Calculated properties

[DFT-PBEsol] Nb4AsP3 [#25], titanium incorporated on the niobium sublattice (site 1 of 6), 1-in-16 replacement: theoretical gap between filled and empty levels = 0.000 eV
[DFT (LDA)] Cs2MoOCl5 [#107], sulfur incorporated on the oxygen sublattice, 1-in-4 replacement: theoretical gap between filled and empty levels = 0.285 eV
[r2SCANh] Mn2CoAl [#216], antimony incorporated on the aluminum sublattice, 1-in-8 replacement: theoretical gap between filled and empty levels = 0.000 eV, net spin moment of the cell = 66 μB, largest spin moment on one atom = 3.758 μB
[MS1] Ga2AlSb3 [#8], neutral missing antimony atom (next to 2 Al and 2 Ga), 36-atom supercell: theoretical gap between filled and empty levels = 0.000 eV
[DFT-PBEsol] In3PAs2 [#8], neutral indium self-interstitial, 36-atom supercell: theoretical gap between filled and empty levels = 0.000 eV
[DFT-r2SCAN] In2Ga3As3Sb2 [#8], germanium incorporated on the arsenic sublattice (site 1 of 3), 1-in-9 replacement: theoretical gap between filled and empty levels = 0.000 eV
[DFT-HSE06] FrOsF6 [R-3], neutral Li interstitial, 24-atom cell: theoretical gap between filled and empty levels = 0.059 eV, net spin moment of the cell = 8 μB, largest spin moment on one atom = 1.716 μB
[rVV10] Ga6Te3Se2S [#8], neutral missing gallium atom (site 2 of 6), 36-atom supercell: theoretical gap between filled and empty levels = 0.000 eV
[DFT-HSE06] rhombohedral LaGaO3, vanadium incorporated on the lanthanum sublattice, 1-in-6 replacement: theoretical gap between filled and empty levels = 3.239 eV, net spin moment of the cell = 2 μB, largest spin moment on one atom = 1.619 μB
[DFT-r2SCAN] SrSnO3 [#74], iridium incorporated on the tin sublattice, 1-in-6 replacement: theoretical gap between filled and empty levels = 0.227 eV
[DFT-PBEsol] BaCuP2O7 [#2], neutral missing oxygen atom (site 4 of 7), 44-atom supercell: theoretical gap between filled and empty levels = 0.416 eV
[r2SCAN50] Zr3GeO8 [#121], rhenium incorporated on the zirconium sublattice (4-fold site), 1-in-12 replacement: theoretical gap between filled and empty levels = 5.432 eV, net spin moment of the cell = 1 μB, largest spin moment on one atom = 0.603 μB
[GW (G₀W₀@r2SCAN)] SO3 [P21/c], V substituting for S, 1 in 8: theoretical gap between filled and empty levels = 3.312 eV
[DFT-HSE06] In6NAs5 [#8], sulfur incorporated on the arsenic sublattice (site 2 of 3), 1-in-15 replacement: theoretical gap between filled and empty levels = 0.000 eV
[DFT-HSE06] In3AlAs4 [#6], germanium incorporated on the aluminum sublattice (site 1 of 2), 1-in-4 replacement: theoretical gap between filled and empty levels = 0.000 eV
[DFT-PBEsol] stannite Cu2ZnSiTe4 [#121], gold incorporated on the zinc sublattice, 1-in-4 replacement: theoretical gap between filled and empty levels = 0.000 eV
[r2SCAN+D4] CaIn2O4 [Cmcm], neutral O vacancy (next to 2 Ca and 3 In), 28-atom cell: theoretical gap between filled and empty levels = 1.112 eV
[DFT-PBEsol] Cd4Hg3S5Se2 [#8], arsenic incorporated on the sulfur sublattice (site 4 of 5), 1-in-15 replacement: theoretical gap between filled and empty levels = 0.000 eV
[DD-RSH-CAM] SiO2 [#1], magnesium incorporated on the silicon sublattice (site 2 of 4), 1-in-8 replacement: theoretical gap between filled and empty levels = 6.034 eV, net spin moment of the cell = 2 μB, largest spin moment on one atom = 0.769 μB
[DFT (LDA)] In8Se7S [#156], neutral sulfur on the selenium site (site 7 of 7), 48-atom supercell: theoretical gap between filled and empty levels = 0.189 eV
[PBE0] InAl4P5 [I-4m2], neutral P vacancy (site 2 of 3), 50-atom cell: theoretical gap between filled and empty levels = 1.342 eV, net spin moment of the cell = 1 μB, largest spin moment on one atom = 0.060 μB
[DFT-r2SCAN] Hg4Zn2Se3Te3 [#156], gallium incorporated on the zinc sublattice (next to 4 Se), 1-in-6 replacement: theoretical gap between filled and empty levels = 0.000 eV
[DFT-r2SCAN] Si8CGe7 [Cm]: theoretical gap between filled and empty levels = 0.000 eV
[DFT (LDA)] Tl2ReBr6 [#12] (remark: not the ground state): theoretical gap between filled and empty levels = 0.096 eV
[optPBE-vdW] CdHg5STe5 [#8], neutral cadmium self-interstitial, 36-atom supercell (remark: doubtful: a label or description may not fit the structure that was computed): theoretical gap between filled and empty levels = 0.000 eV
[DFT-HSE06] Sn7Ge9 [#156], neutral missing tin atom (site 2 of 7), 48-atom supercell: theoretical gap between filled and empty levels = 0.000 eV
[DFT (LDA)] AgIn3Sb2Te2 [#115], bismuth incorporated on the tellurium sublattice, 12.5% Bi-doped: theoretical gap between filled and empty levels = 0.000 eV
[rev-vdW-DF2] In3Ga2AlAs6 [#6], neutral missing indium atom (site 1 of 3), 24-atom supercell: theoretical gap between filled and empty levels = 0.000 eV
[DSH] Hf2Sn2S5Se3 [#6], antimony incorporated on the sulfur sublattice (site 2 of 5), 1-in-10 replacement (remark: doubtful: a missing or small moment may come from starting with too little spin, or none): theoretical gap between filled and empty levels = 0.000 eV, net spin moment of the cell = 0.000 μB, largest spin moment on one atom = 0.000 μB
[DFT (LDA)] YAgPd6O8 [#200]: theoretical gap between filled and empty levels = 0.000 eV
[r2SCAN+rVV10] LiInSe2 [#141], antimony incorporated on the selenium sublattice, 1-in-16 replacement: theoretical gap between filled and empty levels = 0.000 eV
[DFT-PBEsol] Ba2MnO3 [#15], lanthanum incorporated on the barium sublattice (site 2 of 2), 1-in-8 replacement (remark: not the ground state): theoretical gap between filled and empty levels = 0.050 eV